## HCOOH* dissociation to HCOO* + H* on CO/Mo(110) with 10.7 CO species/nm², surface cell area 1.12 nm²
rev-vdW-DF2 results
remark: not checked against measurements
reaction energy for separately adsorbed reactants and products: -0.89 eV

## reaction Cu(hfac)* → Cu(CF3C(O)CC(CF3)O)* + H* on Al/Cu-terminated η2-CuAl(001) (axes b < c < a), hfac: hexafluoroacetylacetonate
rev-vdW-DF2 results
remark: this method puts whole depositions too far uphill
reaction energy for separately adsorbed reactants and products: 1.02 eV

## amorphous SiO2 with one OH group per six Si atoms (Si36O75H6 model), reaction Si-OH + H2S → Si-SH + H2O of one molecule with one Si-OH bond, reaction at Si in 4-fold O coordination, cleaving a representative 1.61 Å bond to O that links 1 H and 1 Si at an angle of 117°
PBE0-D3(BJ) on r²SCAN+rVV10 geometries results
remark: the same calculation in r2SCAN+rVV10 missed its lab check on reaction energies; the glass is a bond-switching model
reaction energy ΔE (from the isolated molecule and bare glass, byproduct released as gas, negative if favorable): 0.64 eV

## reaction Ru(acac)2(CO)2* → Ru(acac)2(CO)* + CO* on Ru(10-15), acac: acetylacetonate
RPBE//rev-vdW-DF2 results
remark: this method puts whole depositions too far uphill
reaction energy for separately adsorbed reactants and products: -1.67 eV

## dissociation of adsorbed CH3OH into adsorbed CH3 and OH on Ir(111) with 1.9 cyclopentadienyl (Cp) per nm² already adsorbed, surface cell area 1.61 nm²
RPBE//rev-vdW-DF2 results
remark: not checked against measurements; the layer has a lower arrangement that the search missed
reaction energy for separately adsorbed reactants and products: 0.24 eV

## N-transfer step from adsorbed N2O to the Pt(111) surface, N2O* → NO* + N*
optB88-vdW//rev-vdW-DF2 results
remark: not checked against measurements
reaction energy for separately adsorbed reactants and products: -0.93 eV

## NHNH* → 2 NH* on Rh(100)
optB88-vdW//rev-vdW-DF2 results
remark: not checked against measurements
reaction energy for separately adsorbed reactants and products: -1.01 eV

## reaction Al(CH3CH(CH2)CH3)2(EtCp)* → Al(CH3CH(CH2)CH3)2* + (EtCp)* on Al-terminated NiAl(100)
optB88-vdW//rev-vdW-DF2 results
remark: this method puts whole depositions too far uphill; a bond is so stretched that an adsorbate may be little more than its pieces; an adsorbate's ring lies on the surface, and has nearly left its metal
reaction energy for separately adsorbed reactants and products: -0.80 eV

## otherwise H-covered Ge(001)-2×1, strained by −1.5% in its plane, reaction Cl* + H* → HCl(g) (recombinative desorption) at neighbouring atoms of two dimers in one row (Ge-Cl and Ge-H), 2.48 nm² cell
HSE06-D3(BJ)//r²SCAN+rVV10 with a ωB97M-V cluster correction results
remark: not checked against measurements
ΔE_rxn (separated products): 2.45 eV

## (0001) face of beta-Si3N4 bearing 6.0 fluorine atoms and 6.0 NH groups per square nanometer, etch step (*N)2SiF2 + H2O(g) → (*N)SiF2(OH) + *NH (H2O breaking the Si-N back bond; once the site has reacted with 1 HF; the site also has a dative bond to *NH2), 1.50 nm² surface cell
HSE06-D3(BJ)//r²SCAN+rVV10 with a ωB97M-V cluster correction results
remark: not checked against measurements; other bonds change too
reaction energy from separated reactants to product: -1.09 eV

## otherwise clean Si0.5Ge0.5(001)-(2×1) strained to the Si lattice constant (−2.0%), reaction GeH2* → GeH* + H* (decomposition of an adsorbed fragment; the group's H moves to a surface Si atom that is two bonds from its site) bridging the two atoms of one dimer (Si and Si), 2.36 nm² surface cell
HSE06-D3(BJ)//r²SCAN+rVV10 results
remark: not checked against measurements; one random arrangement of the alloy; the path was followed in a higher electronic state
net energy change on reaction, ΔE: -0.24 eV

## the reaction SiH3Cl* → SiH2Cl* + H* on Co/Si-terminated CoSi(100) precovered with 1.9 (Cp) per nm², 1.56 nm² cell
RPBE//rev-vdW-DF2 results
remark: not checked against measurements; it may split as it lands
reaction energy for separately adsorbed reactants and products: -0.13 eV